[HSE] 4H-SiC, lithium interstitial defect, 4H polytype, charge +1: on-site force constant of Li along the softest direction = 14.7 eV/Å², on-site IFC of Li (intermediate axis) = 14.7 eV/Å², largest eigenvalue of the on-site force-constant matrix of Li = 14.8 eV/Å²
[r²SCAN] diamond (C), lithium interstitial defect, charge +1: isotropic on-site force constant of Li = 29.3 eV/Å²
[GGA-PBEsol] bixbyite In2O3 [Ia-3], Li on In's site, C2-symmetric In site, charge -2 (remark: rough, as an atom is too loosely held to be harmonic): on-site force constant of Li along the softest direction = 1.4 eV/Å², on-site IFC of Li (intermediate axis) = 2.2 eV/Å², largest eigenvalue of the on-site force-constant matrix of Li = 2.5 eV/Å²
[r²SCAN] 2H-AlN, lithium interstitial defect, charge +1: on-site force constant of Li along the softest direction = 7.3 eV/Å², on-site IFC of Li (intermediate axis) = 10.9 eV/Å², largest eigenvalue of the on-site force-constant matrix of Li = 10.9 eV/Å²
[HSE] monoclinic Ga₂O₃, lithium interstitial defect, charge +1: on-site force constant of Li along the softest direction = 3.2 eV/Å², on-site IFC of Li (intermediate axis) = 5.8 eV/Å², largest eigenvalue of the on-site force-constant matrix of Li = 16.4 eV/Å²
[HSE] α-Al2O3 [R-3c], Li on Al's site, charge -2: on-site force constant of Li along the softest direction = 4.1 eV/Å², on-site IFC of Li (intermediate axis) = 6.7 eV/Å², largest eigenvalue of the on-site force-constant matrix of Li = 6.7 eV/Å²
[HSE] ZnInGaO4 [R3m], interstitial Li, ordered model, charge +1: on-site force constant of Li along the softest direction = 4.1 eV/Å², on-site IFC of Li (intermediate axis) = 5.1 eV/Å², largest eigenvalue of the on-site force-constant matrix of Li = 5.1 eV/Å²